{"formula": "Sr3MgFe2O9", "sg": "P-3m1, No. 164", "case": "under biaxial strain of -1.5% in the (0001) plane", "xc": "r2SCAN", "lattice constant a [Å]": 5.336, "lattice constant c [Å]": 6.724, "density [g/cm³]": 5.438, "mean distance to the nearest neighbour [Å]": 2.004, "shortest distance from Fe to its first shell of neighbours [Å]": 1.784, "longest distance from Fe to its first shell of neighbours [Å]": 1.925}
{"formula": "V2MoO6", "sg": "P-31m, No. 162", "xc": "r2SCAN", "lattice constant a [Å]": 4.861, "lattice constant c [Å]": 4.443, "density [g/cm³]": 5.366, "mean distance to the nearest neighbour [Å]": 1.955, "shortest distance from Mo to its first shell of neighbours [Å]": 1.968, "longest distance from Mo to its first shell of neighbours [Å]": 1.968}